HSE06 hybrid DFT run on AgIrS2 in R-3m, lattice fixed to that of NaIrS2 finished: theoretical direct band gap = 1.528 eV
HSE06 hybrid DFT run on NbN in I41md, +1.2% biaxial strain in the (001) plane finished: theoretical direct band gap = 1.110 eV